DFT results

formula & case & functional & remark & oxygen 1s core-level binding energy minus its mean value in the film without defects [eV] \\
\hline
reduced-density amorphous InGaZnO$_4$ (ρ = 5.53 g cm⁻³) & O atom (neighbours Ga at 1.82 Å (which has 4 O), In at 2.16 Å (6 O), In at 2.28 Å (4 O); 2.71 Å from the defect) at interstitial H (charge -1; as H on metal; nearest metals In at 1.7 Å, Ga at 2.9 Å, In at 2.9 Å, Ga at 3.4 Å and Ga at 3.5 Å) & HSE06 ΔSCF on r2SCAN geometries & not checked against measurements; a learned potential made the glass; usually not the lowest form at this charge; includes a lasting rearrangement of the glass; without the cell's charged background, about 0.2 eV higher per unit of positive charge & -0.65 \\